amorphous SiO2 with 4.1×10¹⁴ OH/cm², reaction O-H* + O-GeF3* → (O)2GeF2* + HF (later ligand exchange; following O-H* + GeF4 → O-GeF3* + HF; the grafted Ge is bonded to one O and one OH of the surface), 1.45 nm² cell by r2SCAN+rVV10 (remark: this method missed its lab check on barriers; one patch of a glass that a learned potential made) → activation barrier 0.94 eV, reverse barrier (from the adsorbed products) 0.47 eV